Simulation summary

one-shot HSE06 on r²SCAN+rVV10 orbitals and geometries predicts that a free-standing (100)-cut slab of Pbca TiO2 (brookite) containing 6 layers of metal atoms (indexed in a 9.2 × 5.4 × 5.1 Å basis, double-sided H2O adsorption, 4 per side per 28 Å² cell) (remark: not checked against measurements; some molecules are loosely bound and turn easily; sensitive to the arrangement of H; one-shot gaps come out too wide in this compound; the k-mesh can miss a band edge) has an electron affinity averaged over both surfaces of 3.15 eV and a calculated Eg (counting any surface states) of 4.25 eV.

r²SCAN+rVV10 predicts that a free-standing (112) film of 8 cation layers cut from tetragonal (P42/nmc) Hf0.5Zr0.5O2 (indexed on a 3.6 × 3.6 × 5.2 Å cell, Hf and Zr in alternate planes, with 3 NH3 taken up on each face per 37 Å² cell) (remark: not checked against measurements; it may have no barrier to the lower form; some molecules are loosely bound and turn easily; sensitive to the arrangement of H; only metastable; the k-mesh can miss a band edge) has an electron affinity E_vac − EC (bulk EC, avg. of both faces) of 0.35 eV.